[LDA on r2SCAN+rVV10 geometries] slab model of the tetragonal HfO2 (100) surface (P42/nmc, free-standing, 8 cation layers), lattice allowed to relax in the film plane, areas evaluated as cut, nothing adsorbed, axes of the 3.6 × 3.6 × 5.2 Å cell (remark: not checked against measurements; the film left that phase as it relaxed, and what it became depends on the search): excess energy per surface area (mean of both faces, relative to the crystal) = 0.999 J/m², energy relative to the bulk monoclinic (P21/c) phase = 401.1 meV per cation, magnitude of the difference between its faces' vacuum levels = 0.00 eV
[LDA on r2SCAN+rVV10 geometries] a free-standing (011) film of 8 cation layers cut from polar orthorhombic (Pca21) ZrO2, polar axis c, with 1 × (O²⁻ added on the positive face and O²⁻ taken off on the negative face) per 38 Å² cell (remark: not checked against measurements; includes the effect of the field from its faces' net charge; it may have no barrier to the lower form; only metastable): excess energy per surface area (mean of both faces, relative to the crystal) = 1.844 J/m², energy relative to the bulk monoclinic (P21/c) phase = 584.3 meV per cation
[one-shot HSE06 on r2SCAN+rVV10 orbitals and geometries] free-standing (101) slab of polar orthorhombic (Pca21) Hf0.5Zr0.5O2 with 6 cation layers, spontaneous polarization along c, Hf/Zr/Hf/Zr plane sequence, bare slab (remark: not checked against measurements; includes the effect of the field from its faces' net charge): excess energy per surface area (mean of both faces, relative to the crystal) = 1.706 J/m², energy relative to the bulk monoclinic (P21/c) phase = 719.4 meV per cation